Calculated properties

compound	space group	case	theory	result
BaHfO$_6$SrZr	P2$_1$, #4	-	r²SCAN	average phonon frequency of the Ba atoms 108 cm^-1; average phonon frequency of the Sr atoms 110 cm^-1; average phonon frequency of the Hf atoms 165 cm^-1; average phonon frequency of the Zr atoms 236 cm^-1; average phonon frequency of the O atoms 376 cm^-1
O$_5$SeZr	C2/c, #15	-	r²SCAN	centre of the most intense infrared absorption band 397 cm^-1; integrated IR intensity (strongest peak) 2560 km/mol; total infrared absorption intensity 7935 km/mol; largest ω$_{LO}$ among the polar modes 1004 cm^-1
AgISe3	Pmna, #53	300 K	r²SCAN+rVV10	lattice contribution to the thermal conductivity along a within one grain of size 100 nm 0.37 W m-1 K-1; lattice thermal conductivity along the b axis within a single 100 nm grain 0.25 W m-1 K-1; lattice thermal conductivity along the c axis within a single 100 nm grain 0.49 W m-1 K-1
SrMg2WN4	Pmn21	holes	HSE06 + SOC	thermoelectric power (TEP) at 300 K with doping of 1e+18 per cubic centimetre 680 μV/K; thermoelectric power (TEP) at 300 K with doping of 1e+19 per cubic centimetre 482 μV/K; thermoelectric power (TEP) at 300 K with doping of 1e+20 per cubic centimetre 291 μV/K; thermoelectric power (TEP) at 300 K with doping of 1e+21 per cubic centimetre 137 μV/K